First-principles data

* benitoite-type BaTiGe3O9: r2SCAN meta-GGA energy above hull 19 meV/atom, cohesive energy 5.54 eV/atom, density 4.42 g/cm³
* Ta2PtCu in Pmm2: r2SCAN meta-GGA interband ε2 (0.5 eV) 63, interband ε2 (0.75 eV) 44, interband ε2 (1 eV) 29, interband ε2 (1.25 eV) 29, interband ε2 (1.5 eV) 23, interband ε2 (2 eV) 22
* NbRh5Ge in P4/mmm: r2SCAN meta-GGA electrons per atom (filled shells, Ge 4p) 2.8, band centre from the Fermi level (filled shells, Ge 4p) -3.90 eV
* La3Cu3Al8 in Immm: r2SCAN meta-GGA formation energy -0.39 eV/atom